| crystal | space group | theory | result |
|---|---|---|---|
| Rh1 Y2 Zn1 | P2_1/m, monoclinic | r²SCAN | width of hyperbolic range 0.00 eV; mean interband ε2 from 800 to 2500 nm 41 |
| Ag6 Al1 Ba2 In1 | C2/m, monoclinic | r²SCAN | states at the Fermi level 0.37 per eV per atom |
| Sc2 Te4 Y1 | C2/m, monoclinic | r2SCAN+rVV10 | interband ε2 (0.5 eV) 20; interband ε2 (0.75 eV) 7.4; interband ε2 (1 eV) 5.3; interband ε2 (1.25 eV) 2.7; interband ε2 (1.5 eV) 1.7; interband ε2 (2 eV) 4.0 |
| YRhNpO6 | P-31c | r2SCAN+U | mean Bader basin volume (Y) 12.8 Å³; mean Bader basin volume (Rh) 11.5 Å³; mean Bader basin volume (Np) 14.0 Å³; mean Bader basin volume (O) 13.6 Å³ |